- CaGa<sub>2</sub>Sb<sub>2</sub> [P6<sub>3</sub>/mmc, hexagonal]: r2SCAN+rVV10 (remark: metallic, and in good metals electrons carry most of the heat) K/μ 1.56, longitudinal acoustic velocity 4.28 km s⁻¹, transverse elastic wave velocity v<sub>t</sub> 2.52 km s⁻¹, average speed of sound 2.79 km s⁻¹, Debye temperature T<sub>D</sub> 275 K, minimum lattice thermal conductivity 0.57 W/mK
- Zr<sub>10</sub>WSb<sub>5</sub> [I422, tetragonal]: DFT (r2SCAN) (remark: metallic, and in good metals electrons carry most of the heat) K/μ 2.05, longitudinal acoustic velocity 4.94 km s⁻¹, transverse elastic wave velocity v<sub>t</sub> 2.68 km s⁻¹, average speed of sound 2.99 km s⁻¹, Debye temperature T<sub>D</sub> 318 K, minimum lattice thermal conductivity 0.73 W/mK
- CoRh<sub>5</sub>S<sub>8</sub> [F-43m, cubic]: DFT (r2SCAN) K/μ 2.21, longitudinal acoustic velocity 5.51 km s⁻¹, transverse elastic wave velocity v<sub>t</sub> 2.93 km s⁻¹, average speed of sound 3.27 km s⁻¹, Debye temperature T<sub>D</sub> 379 K, minimum lattice thermal conductivity 0.96 W/mK
- BaZrMoN<sub>4</sub> [P2<sub>1</sub>/m, monoclinic]: DFT (r2SCAN) K/μ 3.58, longitudinal acoustic velocity 4.39 km s⁻¹, transverse elastic wave velocity v<sub>t</sub> 1.98 km s⁻¹, average speed of sound 2.23 km s⁻¹, Debye temperature T<sub>D</sub> 259 K, minimum lattice thermal conductivity 0.71 W/mK